Simulation summary

LiTiI4 [P2/m] / r2SCAN+U+rVV10 / theoretical least direct gap: 1.79 eV / theoretical band gap with spin-orbit coupling: 1.41 eV
LaP4Ru4 [P4/mmm, tetragonal] / r2SCAN / electrons per atom (filled shells, La 5d): 2.0 / band centre from the Fermi level (filled shells, La 5d): -3.28 eV / electrons per atom (filled shells, La 4f): 0.2 / band centre from the Fermi level (filled shells, La 4f): -2.11 eV / electrons per atom (filled shells, Ru 4d): 7.4 / band centre from the Fermi level (filled shells, Ru 4d): -3.06 eV
CHf2N [P4/mmm, tetragonal] / r2SCAN / elastic constant (C11): 530 GPa / elastic constant (C12): 152 GPa / elastic constant (C13): 113 GPa / elastic constant (C33): 579 GPa / elastic constant (C44): 191 GPa / elastic constant (C66): 228 GPa
AuBaLiSe2 [Cmme, orthorhombic] / r2SCAN+rVV10 / hole mass (along a): 0.27 m_e / hole mass (along b): 0.55 m_e / hole mass (along c): 7.5 m_e